Calculated properties

With HSE06 hybrid DFT, we obtain for the (Sr_Hf–Sc_Hf) defect complex in hafnium zirconate (No. 7) (ordered alloy structure) (remark: shallow levels aren't counted) a lowest stable q of -3 e.